With DD-PBE0 on HSE06 geometries, we obtain for a complex of substitutional Hf on the Y site and interstitial O in cubic Y$_{2}$O$_{3}$ (charge 0, spin 1/2, on the Y site with 6 O at a mean 2.28 Å, about C1 symmetry, nucleus: Y with 7 O at 2.24 to 2.49 Å, 2.29 Å from the atom with the most spin) (remark: this charge is never the stable one; the isotropic part lacks core polarization) a ⁸⁹Y Fermi contact coupling a$_{iso}$ of 7.99 MHz and an Y-89 axial HFCC b (A∥ = a$_{iso}$ + 2b) of -0.67 MHz.